Formula & Space group & System & Method & Remark & Formation energy [eV] \\
\hline
orthorhombic ruthenium diboride & - & neutral V$_\text{Ru}$ center, 24-atom supercell, Ru-rich conditions & r2SCAN+rVV10 & doubtful: it includes the strain energy of another functional's geometry & 4.35 \\
hexagonal beryllium tantalum vanadium boride (Be$_{2}$TaVB$_{2}$) & P$\bar{6}$m2 & neutral Ta$_\text{Be}$ center, pure-element reservoirs, 24-atom supercell & MACE-MPA-0 (machine-learned potential) & - & 6.77 \\
tetragonal hafnium nitride (Hf$_{4}$N$_{3}$) & I4/mmm & neutral V$_\text{N}$ center (site 2 of 2), 35-atom supercell, Hf-rich conditions & r2SCAN+D3(BJ)-ATM+SOC & doubtful: it includes the strain energy of another functional's geometry & 0.10 \\
Ge2InSbSe5 & P3m1 & neutral Se vacancy (site 1 of 5), 36-atom cell, from the pure elements & PET-OMat-S (machine-learned potential) & doubtful: it includes the strain energy of another functional's geometry & 1.15 \\
trigonal ordered Cd$_{0.125}$Zn$_{0.875}$S & P3m1 & neutral V$_\text{S}$ center (site 8 of 8), pure-element reservoirs, 48-atom supercell & r2SCAN+D3(BJ) & - & 3.80 \\
Co2HfSi2 & I4/mmm & neutral Hf vacancy, under -1.5% of biaxial strain in the (001) plane (on the ordered crystal's own axes), 25-atom cell, from the pure elements & PBEsol & doubtful: it includes the strain energy of another functional's geometry & 4.40 \\
rhombohedral ordered GeS$_{1.75}$Se$_{0.25}$ & R3m & neutral V$_\text{Ge}$ center (next to 6 S), pure-element reservoirs, 24-atom supercell & PBE+D3(BJ) & doubtful: it includes the strain energy of another functional's geometry & 4.35 \\
Heusler TiAlRu$_{2}$ & - & neutral V$_\text{Al}$ center, pure-element reservoirs, 32-atom supercell & PBEsol & - & 5.06 \\
orthorhombic ordered GeS$_{0.5}$Se$_{0.5}$ & Pmn2$_{1}$ & neutral S$_\text{Se}$ center, pure-element reservoirs, 32-atom supercell & PET-OMat-S (machine-learned potential) & doubtful: it includes the strain energy of another functional's geometry & -0.11 \\
orthorhombic ordered Sn$_{0.125}$Si$_{0.375}$Ge$_{0.5}$ & Amm2 & neutral H$_\text{i}$ center, pure-element reservoirs, 32-atom supercell & LDA & doubtful: it includes the strain energy of another functional's geometry & 0.90 \\
orthorhombic CuGaSSe & I2$_{1}$2$_{1}$2$_{1}$ & neutral V$_\text{Se}$ center, pure-element reservoirs, 32-atom supercell & PBE+D3(BJ) & doubtful: it includes the strain energy of another functional's geometry & 2.73 \\
trigonal WMo$_{3}$Se$_{5}$Te$_{3}$ & P3m1 & neutral Se$_\text{Te}$ center (site 1 of 3), pure-element reservoirs, 36-atom supercell & vdW-DF-C09 & doubtful: it includes the strain energy of another functional's geometry & -0.88 \\
rock-salt HfN & Fm-3m & neutral C interstitial, 32-atom cell, N-rich & r2SCAN+SOC & doubtful: it includes the strain energy of another functional's geometry & 4.01 \\
rhombohedral cadmium indium aluminum oxide (CdInAlO$_{4}$) & R3m & neutral Al$_\text{In}$ center, pure-element reservoirs, 28-atom supercell & r2SCAN+rVV10 & doubtful: it includes the strain energy of another functional's geometry & -2.66 \\
tsumoite (bismuth monotelluride) & - & neutral V$_\text{Te}$ center (site 2 of 3), 36-atom supercell, Bi-rich conditions & PBE+D3(BJ) & doubtful & 1.57 \\
Zn₃SSeTe & P3m1, No. 156 & neutral Zn vacancy defect (VZn) (next to 1 S and 3 Se), pure-element reservoirs, 36-atom supercell & PBE & doubtful: it includes the strain energy of another functional's geometry & 2.71 \\
Sb2Te3 & - & neutral Sb-on-Te antisite (3-fold site) in a sheet, under -2% of biaxial strain in its plane, 45-atom cell, Sb-rich & r2SCAN & doubtful: it includes the strain energy of another functional's geometry & 0.64 \\
monoclinic iridium platinum nickel silicide (IrPt$_{2}$Ni$_{5}$Si$_{8}$) & Pm & neutral V$_\text{Pt}$ center (next to 1 Ir, 2 Ni, 1 Pt and 6 Si), pure-element reservoirs, 32-atom supercell & PBEsol & - & 2.32 \\
rhombohedral Au-Ga compound Au$_{5}$Ga & R32 & neutral V$_\text{Ga}$ center, 24-atom supercell, Ga-rich conditions & PBEsol & - & 1.10 \\
rhombohedral ordered CdS$_{0.8}$Se$_{0.2}$ & R3m & neutral S$_\text{i}$ center, pure-element reservoirs, 30-atom supercell & PET-OMat-S (machine-learned potential) & - & 1.48 \\
hexagonal BP (boron phosphide) & P$\bar{6}$m2 & neutral B$_\text{i}$ center, 36-atom supercell, P-rich conditions & PBE & doubtful: it includes the strain energy of another functional's geometry & 2.48 \\
orthorhombic Ti-Ta-Al compound TiTaAl$_{6}$ & Cmmm & neutral V$_\text{Ti}$ center, pure-element reservoirs, 32-atom supercell & MACE-MPA-0 (machine-learned potential) & - & 2.39 \\
rhombohedral LaMo$_{6}$S$_{8}$ (lanthanum molybdenum sulfide) & R$\bar{3}$ & neutral S$_\text{i}$ center, pure-element reservoirs, 30-atom supercell & vdW-DF-C09 & doubtful: it includes the strain energy of another functional's geometry & 1.01 \\
monoclinic Ga-Al compound GaAl$_{2}$ & C2/c & neutral Al$_\text{Ga}$ center, 36-atom supercell, Ga-rich conditions & r2SCAN & doubtful: it includes the strain energy of another functional's geometry & -0.28 \\
Zn2SnGeO6 & R3 & neutral Sn vacancy, 40-atom cell, from the pure elements & PBE & - & 8.71 \\
rhombohedral NaBiTi$_{2}$O$_{6}$ (sodium bismuth titanate) & R3 & neutral V$_\text{Bi}$ center, pure-element reservoirs, 40-atom supercell & PBE & doubtful: it includes the strain energy of another functional's geometry & 5.04 \\
rhombohedral tantalum vanadium boride (Ta$_{2}$VB$_{6}$) & R$\bar{3}$m & neutral B$_\text{i}$ center, pure-element reservoirs, 36-atom supercell & PBE & - & 5.42 \\
LuInScAlO6 & R3 & neutral Al-on-Sc antisite, 40-atom cell, from the pure elements & PET-OMat-S+D3(BJ) (machine-learned potential) & - & 1.97 \\
InAlO3 & R3m & neutral Al interstitial, 35-atom cell, from the pure elements & PBE+D3 & doubtful: it includes the strain energy of another functional's geometry & 2.51 \\
trigonal TaWSSe$_{3}$ & P3m1 & neutral V$_\text{S}$ center, pure-element reservoirs, 24-atom supercell & PBE+D3(BJ) & - & 4.03 \\
rhombohedral GaP (gallium phosphide) & R$\bar{3}$m & neutral F$_\text{i}$ center, 28-atom supercell, P-rich conditions & rSCAN & doubtful: it includes the strain energy of another functional's geometry & -1.94 \\
monoclinic Sn$_{2}$GeSi$_{3}$N$_{8}$ & Pm & neutral V$_\text{N}$ center (site 2 of 8), pure-element reservoirs, 28-atom supercell & PBE & - & 3.23 \\